Simulation summary

At the HSE12 level, hafnium titanium sulfide (Hf$_{2}$TiS$_{6}$) (#12) shows a theoretical smallest direct gap of 1.657 eV.
According to r2SCAN meta-GGA, In$_{2}$GaAsBi$_{2}$ (#119) (remark: doubtful) has a lowest optical phonon at the zone centre (negative if imaginary) of 30.83 cm⁻¹.
According to DFT-LDA, Pb$_{3}$SnCl$_{4}$I$_{4}$ (#1) has a formation energy of -1.09 eV per atom.
According to WC, zinc blende magnesium selenide (#216) (under biaxial strain of -1.2% in the (001) plane) has a volume of 26.5 Å³ per atom.